Compound  Space group  Case  Theory  Remark  Result
α-quartz SiO2(0001) with 9.7 geminal silanols per nm²  -  etch step (*O)SiF3 + FNO(g) → *ONO + SiF4(g) (FNO breaking the last Si-O back bond; once the site has reacted with 1 HF), 1.44 nm² cell  transition-state theory on RPBE//r2SCAN+rVV10  r2SCAN+rVV10 missed its lab check on barriers; a lower path may exist  log10 reaction rate (s⁻¹ per free site, from gas, 1 Torr, 25 °C) -26.3; log10 reaction rate (s⁻¹ per free site, from gas, 1 Torr, 250 °C) -14.9; log10 reaction rate (s⁻¹ per free site, from gas, 1 Torr, 600 °C) -8.6
the aqueous cleavage of the Si-O bond of Si(OH)3-OTi(OH)3 (a cluster model of a silicate of Ti) by HF2⁻  -  3 further explicit waters, etchant at 1 mol/L, associative path  LC-ωPBE-D3(BJ)/SMD//B3LYP-D4  this method missed its lab check; includes the metal's uptake of water; the metal may hold too few waters; forms with a further bridge, which can be much lower, were left out  ΔG of the reactant complex vs. separated reactants (25 °C) -5.2 kJ mol⁻¹; free energy of the Si–F bond-forming transition state TS1 relative to the isolated reactants at 25 °C 33.9 kJ mol⁻¹; ΔGIM relative to the sum of the isolated reactants (adduct intermediate, T = 25 °C) 7.4 kJ mol⁻¹; Gibbs energy at 25 °C of the second transition state, where the silicon–oxygen bond breaks, referenced to infinitely separated reactants 28.7 kJ mol⁻¹; free energy of the product complex with respect to the isolated reactants at 25 °C 6.3 kJ mol⁻¹
CH₃C(CH₃)NCCH₂ adsorbed on the (010) surface of NiSi with mixed Ni/Si termination (lattice parameters b < a < c)  -  -  RPBE//rev-vdW-DF2  the same calculation in rev-vdW-DF2 missed its lab check  energy of formation from CH₄(g), NH₃(g) and H₂(g) 5.91 eV
F-43m GaP host with carbon incorporated at 3.12% of the gallium lattice positions (7.7×10²⁰ cm⁻³)  -  non-SOC calculation, ordered array of neutral impurities, host at its undoped r2SCAN lattice constants  LAK on r2SCAN geometries  not checked against measurements  EV(doped) − EV(undoped) with the host cores aligned -0.024 eV; spectral weight PKm(k) of the valence band edge state 96 %; C character of the VBM 0.4 %; VBM spin splitting (minority − majority) 0.010 eV
the aqueous cleavage of the Si-H bond of Si(OH)3-H by HF with H3O⁺  -  3 further explicit waters, etchant at 1 mol/L, its parts already together, associative path  ωB97M-V/C-PCM//B3LYP-D4  this method missed its lab check  ΔG‡(25 °C, largest rise from reactants or any earlier minimum) 75.4 kJ mol⁻¹; common logarithm of the transition-state theory (TST) rate per bond per second with 1 molar pre-associated etchant at 25 °C -0.4
Si-N cleavage reaction in silicon nitride wet etching by aqueous HF₂⁻ (model cluster SiF₃-NHSiH₃)  -  microsolvated by 6 extra waters, 1 mol/L etchant, associative route  LC-ωPBE-D3(BJ)/SMD//B3LYP-D4  this method missed its lab check  relative Gibbs energy of TS4 (Si-F bond forming, 25 °C, separated reactants = 0) 11.4 kJ mol⁻¹; G(INT4, adduct) − G(separated reactants) at 25 °C -52.0 kJ mol⁻¹; Gibbs energy of the fifth transition state relative to the separated reactants, Si-N breaks and H transfer, 25 °C -22.9 kJ mol⁻¹; free energy of the product complex with respect to the isolated reactants at 25 °C -51.2 kJ mol⁻¹
a regular Al-O bond near the interface of amorphous Al2O3 on monolayer MoS2  -  2.1 Å into the amorphous Al2O3 from interface 1, total charge 0, reaction: Al-O + H2 → Al-H + H-O  r2SCAN+rVV10 + harmonic transition-state theory  one path at one site in one model; may include a change elsewhere in the stack; only H's modes are counted, with one too many at the saddle; no tunnelling; not checked against measurements  kH/kD for the forward reaction at 125 °C 1.0; kH/kD for the forward reaction at 400 °C 1.2
polar orthorhombic (Pca21) Hf0.5Zr0.5O2 with Y on 3.12% of the cation sites and F on 1.56% of the anion sites  -  stress-free, one quasi-random Zr16Hf15YO63F cell, uniform polarization reversal with oxygen crossing the cation planes, through Pbcm  HSE06 on r2SCAN+rVV10 geometries  not checked against measurements  switching barrier Eb 176.8 meV per formula unit
S solute at the 52.2° asymmetric Σ75 (3 -4 0)/(2 -11 10) boundary in RuAl (CsCl structure)  -  lowest-energy configuration found, 3.0 solute atoms/nm²  RPBE  not checked against measurements; the solute changed the boundary's structure; counted from an added atom in the bulk, though it's lower there on a host's site  segregation energy from an interstitial site in bulk RuAl (negative if bound) (mean per solute atom) -3.57 eV
reaction Mo((CH₃)₃CN)2(N(CH₃)₂)2* → Mo((CH₃)₃CN)2(N(CH₃)₂)* + N(CH₃)₂* on Mo(321) precovered with 5.4 CO per nm²  -  slab cell with a surface area of 1.67 nm²  harmonic transition-state theory on RPBE//rev-vdW-DF2  the barrier may be far too high, as the path may not begin at the reactant's lowest pose; may be too fast, as any rise to the separated fragments isn't counted  log₁₀ of the reaction probability per gas-surface collision at 300 °C, without blocking by the layer -34.8
AlSb  F-43m  interstitial Cu, charge +1, no free-carrier scattering  PBEsol (partly with r2SCAN force constants) + T-matrix and Boltzmann transport  the same calculation in r2SCAN missed its lab check on dopants that give free carriers; the defect's scattering is probably a little low; rough, as an atom is too loosely held to be harmonic  defect concentration nd that lowers κL by 10% at 300 K 1.1e+19 cm^-3; defect concentration nd that lowers κL by 50% at 300 K 1.7e+20 cm^-3
amorphous In-Ga-Zn oxide (In:Ga:Zn = 3:1:1)  -  H atom (neighbours In at 1.86 Å (which has 5 O), Ga at 2.04 Å (4 O), In at 2.11 Å (6 O); nearest O at 2.35 and 2.38 Å) at an O vacancy with one H 2.8 Å away (charge -1; as H on metal; the missing O was bonded to 3 In; the metals nearest to the vacant site are In at 1.6 Å, In at 1.8 Å, In at 2.3 Å, In at 3.2 Å and Ga at 3.6 Å)  LAK on r2SCAN geometries  such values missed their lab check, which had only other elements; a learned potential made the glass; it may ionize in a larger cell; metals trap two of the electrons, and in HSE06 such forms are almost never as stable as charge +1; the sign means little, as η is near 1  C_Q (e²qQ/h) of ²H 0.028 MHz; asymmetry ηQ of the quadrupole coupling tensor 0.99
(110) face of silicon with one hydrogen atom chemisorbed on every outermost atom  -  reaction Si-H* + AlMe3 → Si-AlMe2* + CH4 (ligand exchange on a hydrogen-ended surface), A_cell = 1.25 nm²  HSE06-D3(BJ)//r2SCAN+rVV10  not checked against measurements  transition-state energy above the adsorbed reactants 1.12 eV; ΔE‡ relative to separated reactants 0.57 eV; reverse barrier from the adsorbed products 1.53 eV; effective barrier with desorption included (largest climb from any state to a later one along the reaction path) 1.12 eV
3C-silicon carbide  F-43m, cubic  point defect Ni_Si, 3C polytype, charge -1, spin 3/2, about Td symmetry, nucleus: C with 3 Si at 1.85 Å and 1 Ni at 1.98 Å, 1.98 Å from the atom with the most spin, mean of 4 alike  PBEsol on HSE06 geometries  -  ¹³C Fermi contact term a 9.62 MHz; axial component b of the carbon-13 hyperfine tensor (A∥ = a + 2b) 6.11 MHz; spin-up minus spin-down electron count in the atom's Voronoi cell 0.234 electrons
Mn solute diffusion along the fcc-Cu Σ7 (321)/[-111] symmetric tilt GB  -  -  GGA-PBEsol  the same calculation in r2SCAN missed its lab check  substitutional Mn energy relative to the most stable Mn site there 0.00 eV; ΔE(Mn_Cu–V_Cu) vs. the lowest-energy Mn configuration there 0.31 eV; relative energy of the Mn interstitial or interstitialcy, referenced to the most stable Mn state there 0.50 eV
SiO₂/Si₃N₄ interface  -  Si atom (bonded to 3 N at 1.67 to 1.70 Å and 1 Se at 2.72 Å; bonded to the added Se; 5.8 Å into the amorphous Si3N4 from the other interface) at an N dangling bond (backed by two Si) with Se in place of the N (charge +2; 5.3 Å into the amorphous Si3N4 from the interface) in a stack  HSE06 ΔSCF  atoms' shifts narrowly missed their lab check; one small model of the interface; the frozen core made Si's shifts 12% too large in test molecules  Si 2p chemical shift from the average binding energy in the bulk-like region of the amorphous Si₃N₄ in the absence of the defect 2.02 eV
an antiparallel bilayer of MgBr2 on ZrSe2 in AbC BaC stacking  -  sites lettered from the bottom, anions in capitals, strained to a common lattice  optB86b-vdW  not checked against measurements; sensitive to the choice of valence shells  total energy relative to the AbC AcB stacking 9.32 meV per unit cell; distance from the top atomic plane of the lower layer to the bottom atomic plane of the upper layer 3.237 Å
aqueous-phase deprotonation step [Pd(SO₄)(H₂O)₃] → [Pd(SO₄)(OH)(H₂O)₂]⁻ + H⁺  -  ligand, in any protonation state: sulfate  ωB97M-V/SMD//B3LYP-D4 with 12 explicit outer waters plus a DLPNO-CCSD(T) correction found without them  the same calculation in ωB97M-V/SMD missed its lab check; the method's mean absolute error on like measurements is 1.9 log units  pK_a at 25 °C 7.4
layered hexagonal AlN alloyed with Zn and W (12.5% and 4.17% of the cation sublattice, respectively), flat layers imposed  -  0 GPa, Al₄₀Zn₆W₂N₄₈ quasirandom supercell, single configuration  r2SCAN+rVV10  -  volume per cation site 20.16 Å^3; c-to-a ratio 1.280
TiN(111) slab capped by a complete layer of NH in place of the next N plane  -  C atom (in C4H10AlO; bonded to 3 H and C; one of 2 alike) of the adsorbed product of the step N-H* + AlMe2(OiPr) → N-AlMe(OiPr)* + CH4, areal coverage of 1.08 per square nanometer  r2SCAN on r2SCAN+rVV10 geometries  an idealized termination; the product may have lower forms  net Bader charge of the carbon atom in the ground state 0.03 e; max–min spread in initial-state C 1s chemical shifts among like atoms 0.12 eV
SiGe (F-43m) with Mn on 3.12% of the Si sites (7.3×10²⁰ cm⁻³)  -  ordered alloy, periodic array of neutral dopants, at the undoped r2SCAN lattice, no spin-orbit coupling  HSE06 on r2SCAN geometries  not checked against measurements; the valence band edge is ill-defined  energy shift on doping of the lowest component of the split valence band maximum in the majority-spin channel -0.408 eV; spectral wt. (lowest VB-edge sublevel, maj. spin) 47 %; shift due to doping of the second-lowest majority-spin level arising from the splitting of the valence band maximum (VBM) 0.701 eV; majority-spin spectral weight of the second-lowest level of the split valence band edge 50 %
a-In-Zn-O (cation ratio In:Zn = 5:1)  -  O atom (bonded to 4 In at 2.08 to 2.33 Å), sample 4, generated by quenching, no defect introduced  LAK on r2SCAN geometries  such values missed their lab check; a learned potential made the glass  C_Q (e²qQ/h) of ¹⁷O 1.84 MHz
β-Si₃N₄(0001) termination carrying 6.0 NH₂ + 6.0 NH per nm²  -  O atom (in C2CoNO3; bonded to C; one of 2 alike) of the adsorbed product of the step Co(CO)3(NO) → Co(CO)2(NO)* + CO, areal coverage of 0.67 per square nanometer  HSE06 ΔSCF on r2SCAN+rVV10 geometries  its lab check passed, but had no case like this; the product may have lower forms; less sure, as electrons probably drifted into a level that the hole pulls down  O 1s core-level binding energy (CLBE, from the surface's pre-adsorption vacuum level, aligned to one measured peak) 537.45 eV
gallium arsenide  -  (Zn_Ga + Ga_As) complex, most favourable atomic arrangement for each defect charge  HSE  the spin is unsure  relaxation volume ΔV_rel of the +1 charge state, Fermi energy at the valence band edge 10.9 Å^3; relaxation volume (charge state +1, electron reservoir at the CBM) 29.7 Å^3; gradient of formation energy against tensile biaxial strain, (001) plane, charge +1, p-type limit (EF at VBM) -56 meV/%; dE_f/dε for uniaxial stress ∥ [110] (ε > 0 in tension, q = +1, EF = E_VBM, min. over orientations) -43 meV/%; strain coefficient of the formation energy (tension positive) for uniaxial loading along [110] with free lateral relaxation, most positive over orientations, charge +1, Fermi level at EV -12 meV/%
bixbyite indium(III) oxide  -  (Mo_In + Mg_In) complex, charge +2, on the In site with 6 O at 2.18 Å and the In site with 6 O at 2.13 to 2.23 Å, atom: Mo with 6 O at 1.82 to 2.16 Å, part of the defect  r2SCAN ΔSCF  such values missed their lab check, which had only other elements  Mo 3d initial-state CLS vs. Mo_In (q = +3) -0.38 eV
a shorted capacitor of wurtzite Zn0.67Mg0.33O (0001) between N-ended MoN(0001) electrodes  -  8 cation planes thick, ordered alloy with zigzag chains of the rarer cation, NiAs-type MoN strained to fit the film, abrupt single-domain model  RPBE on r2SCAN+rVV10 geometries  not checked against measurements; an electrode reconstructed; carriers spilled into the film in r2SCAN+rVV10, so barriers and fields reflect a pinned band edge, not the interface  normal component of the electric field within the film (negative if directed against the polarisation) -2.7 MV/cm
CuAu-I ordered In₀.₅Ga₀.₅As  P-4m2, tetragonal  (V_As + S_As) complex, In and Ga in alternate (001) planes (the real alloy is mostly random), charge 0, atom: S with 2 Ga at 2.41 to 2.42 Å and 1 In at 2.58 Å, part of the defect  r²SCAN  -  net Bader charge on S in the ground state -0.86 e
a-AlOF  -  ligand transfer F* + In(CH3)3 → CH3* + InF(CH3)2, which hands CH3 to a top Al atom (originally bonded to 4 F and 2 O), 1.39 nm² slab cell  r2SCAN+rVV10  one site of one small amorphous model; the starting site has a lower form  product-state length of the new C-Al bond 1.93 Å
c-boron nitride  -  (V_B + S_N) complex, charge -1, spin 1/2, about C3v symmetry, nucleus: B with 4 N at 1.49 to 1.58 Å, 2.83 Å from the atom with the most spin, mean of 6 alike  HSE  in a test radical the isotropic part was over 25% off the all-electron value  isotropic hyperfine parameter a for ¹¹B -4.95 MHz; A_dip(¹¹B) (A∥ = A_iso + 2A_dip) 0.92 MHz
lone Rh adatom on stepped Ag(111) at the B step (triangular microfacet)  -  -  transition-state theory on RPBE with r2SCAN+rVV10's prefactor  the same calculation in r2SCAN+rVV10 missed its lab check on barriers; the adatom is metastable, as it's lower once it enters or rearranges the surface; only a scale, as the barrier is under 3 kT  terrace hopping rate per path at 25 °C 1.6e+11 s⁻¹; terrace hopping rate per path at 100 °C 2.7e+11 s⁻¹; terrace hopping rate per path at 250 °C 4.8e+11 s⁻¹; terrace hopping rate per path at 400 °C 6.6e+11 s⁻¹
regular Ge-O bond near the interface of GeO₂ on Ge(001)  -  1.4 Å into the amorphous GeO2 from interface 1, total charge 0, reaction: among the atoms of Ge-O + H2O, a step that breaks Ge-O and O-H and forms Ge-O and O-H  r²SCAN  one path at one site in one model; not checked against measurements  initial-state energy relative to the isolated neutral site and gas-phase H₂O -0.27 eV; relative energy of the final state (zero: separated neutral site and H₂O gas molecule) -0.01 eV
cubic BAs  F-43m  As on B's site next to interstitial H, charge -1, atom: As with 3 B at 2.03 to 2.05 Å and 1 As at 2.59 Å, bonded to the defect's own As  r2SCAN ΔSCF  such values missed their lab check; one k-point can split like atoms by about 0.3 eV; less sure, as charge may have moved towards the hole  As 3d core-level shift relative to the perfect crystal -1.23 eV; final-state term of the As 3d CLS (referenced to the defect-free bulk) -0.31 eV